Computed values

Calculations on a (11-20)-oriented LiAgCl2 surface (R3m) (6.0 Å thick film) with LDA yield a CBM depth below vacuum of 3.87 eV.
Calculations on a 2D sheet of BiSbSeTe2 (R3m) (1-layer slab) with HSE06 (remark: doubtful) yield a CBM depth below vacuum of 4.01 eV.
Calculations on a sheet of GeS with r²SCAN+rVV10 yield a CBM depth below vacuum of 3.32 eV.
With PBEsol+D3(BJ), we obtain for a (101) slab of Bi2O2Te (film thickness ~8 Å, plane indexed on the ordered lattice, La replacing the outermost Bi atoms) a CBM depth below vacuum of 1.20 eV.
Experiment gives GaAs (F-43m) an electron affinity of 4.07 eV (300 K). Calculations on the (10-10) surface of wurtzite GaAs (P63mc) (7.0 Å film) with PBEsol yield a CBM depth below vacuum of 3.96 eV.
With PBE+D3, we obtain for a (1 0 0)-oriented Ga2AlP3 surface (I-4m2) (3.9 Å thick film) a CBM depth below vacuum of 3.71 eV.
In the lab, TiO2 (rutile, P42/mnm) shows an electron affinity of 4 eV. Calculations on a (1 0 1)-oriented rutile TiO2 surface (P42/mnm) (7.5 Å thick film) with HSE06 yield a CBM depth below vacuum of 4.15 eV.
Experiment gives SiO2 (amorphous) an electron affinity of 0.9 eV (298 K). Calculations on a (0 0 1)-oriented alpha-cristobalite SiO2 surface (5.3 Å thick film) with PBE+D3(BJ) yield a CBM depth below vacuum of 4.62 eV.